Calculated properties

formula; system; theory; result
Ga/Gd co-doped rocksalt AlN with 4.17% Ga and 4.17% Gd on the cation sites; stress-free, one quasi-random Al44Ga2Gd2N48 cell; r²SCAN+rVV10; "effective coordination number of Al 5.9; average bond length lav of Al 2.033 angstrom; effective coordination number of Gd 6.0; average bond length lav of Gd 2.239 angstrom; effective coordination number of Ga 6.0; average bond length lav of Ga 2.086 angstrom"
layered hexagonal phase of AlN containing calcium at 8.33% and titanium at 8.33% of the cation sites, constrained to stay flat; clamped to the wurtzite phase's (0001) plane at -1% biaxial strain, one quasi-random Al40Ca4Ti4N48 cell; r²SCAN+rVV10; "effective coordination number of Al 3.3; average bond length lav of Al 1.811 angstrom; effective coordination number of Ca 4.4; average bond length lav of Ca 2.128 angstrom; effective coordination number of Ti 4.0; average bond length lav of Ti 1.901 angstrom"
Mg/Ge co-doped rocksalt AlN with 25% Mg and 25% Ge on the cation sites; stress-free, one quasi-random Al24Mg12Ge12N48 cell; r²SCAN+rVV10; "effective coordination number of Al 5.9; average bond length lav of Al 2.041 angstrom; effective coordination number of Ge 5.8; average bond length lav of Ge 2.015 angstrom; effective coordination number of Mg 5.9; average bond length lav of Mg 2.140 angstrom"
ZB Al0.67Sc0.33N containing 8.33% zinc and 8.33% silicon (cation basis); stress-free, one quasi-random Al24Sc16Si4Zn4N48 cell; r²SCAN+rVV10; "effective coordination number of Al 4.0; average bond length lav of Al 1.905 angstrom; effective coordination number of Sc 3.9; average bond length lav of Sc 2.068 angstrom; effective coordination number of Zn 3.9; average bond length lav of Zn 2.043 angstrom"
Be/Ti co-doped rocksalt AlN with 16.7% Be and 16.7% Ti on the cation sites; stress-free, one quasi-random Al32Be8Ti8N48 cell; r²SCAN+rVV10; "effective coordination number of Al 5.9; average bond length lav of Al 2.017 angstrom; effective coordination number of Ti 5.7; average bond length lav of Ti 2.035 angstrom; effective coordination number of Be 3.3; average bond length lav of Be 1.792 angstrom"
layered hexagonal phase of AlN containing zinc at 8.33% and titanium at 8.33% of the cation sites, constrained to stay flat; clamped to the wurtzite phase's (0001) plane at +2% biaxial strain, one quasi-random Al40Zn4Ti4N48 cell; r²SCAN+rVV10; "effective coordination number of Al 3.9; average bond length lav of Al 1.878 angstrom; effective coordination number of Zn 3.9; average bond length lav of Zn 1.979 angstrom; effective coordination number of Ti 4.3; average bond length lav of Ti 1.928 angstrom"